DFT results

Crystal; Space group; measured; Functional; Remark; Formation energy from the elements [eV per atom]
orthorhombic GeV₄C₄Sn; Imm2, No. 44; -; PBE; doubtful: it includes the strain energy of another functional's geometry; 0.4
hexagonal AlCu; P6̄m2, No. 187; AlCu (C2/m): formation enthalpy -9.5 kcal/mol (298 K); PBE; -; -0.1
RuWO5; Amm2; -; PBEsol; -; -1.6
monoclinic ordered Ta₁.₅Nb₀.₅O₅; Pm, No. 6; -; PBE; doubtful: it includes the strain energy of another functional's geometry; -2.8
NiAs-type titanium monosulphide; -; formation enthalpy -65 kcal/mol, or -1.41 eV/atom (298 K); PBEsol; -; -1.6
orthorhombic Sc₄YN₅; Immm, No. 71; -; LDA; doubtful: it includes the strain energy of another functional's geometry; -2.2
triclinic AsNbO₄; P1̄, No. 2; -; r²SCAN; -; -2.2
ReGa3; P42/mnm; -; PBEsol; -; -0.1
tetragonal TaRe₂; I4/mmm, No. 139; -; LDA; -; -0.1
Cu3Co; Pmm2; -; PBEsol; -; 0.1
rhombohedral Hf₂Zr₂TiS₁₀; R3̄m, No. 166; -; PBEsol; -; -1.3
CdHgTe2; P-4m2; -; r²SCAN+SOC; doubtful: it includes the strain energy of another functional's geometry; -0.4
orthorhombic CoRhPt₂Cu₂; Pmm2, No. 25; -; PBEsol; -; 0.0
orthorhombic InSnBr₃; Pnma, No. 62; -; PBE; doubtful: it includes the strain energy of another functional's geometry; -0.8
SnCdSeTe; P4/mmm; -; PBE; -; -0.4
tetragonal AlNO₄; I4̄, No. 82; -; SevenNet-l3i5+D3(BJ) (machine-learned potential); -; -1.1